Formula; Case; Functional; Remark; EB(Hf 4f7/2) (adsorbate-free surface E_vac = 0, calibrated to one experimental line) [eV]
amine-functionalized monoclinic HfO2(001) bearing 3.8 bridging NH2 and 3.8 bridging OH groups per square nanometer; "surface Hf atom (bonded to 5 O and N, and to O of the adsorbate; 1.3 Å below the adsorbate-free surface's top heavy atom) beside reacted W(CO)6 (turned into C6H2NO6W (with NH2 from the slab, on Hf)), coverage 0.95 per nm²"; r2SCAN ΔSCF on r2SCAN+rVV10 geometries; "its lab check passed, but had no case like this; the surface is metastable, as it has a lower form; its calibration, in a metal, may not carry over; other products may be lower; less sure for a transition metal in a compound"; 20.64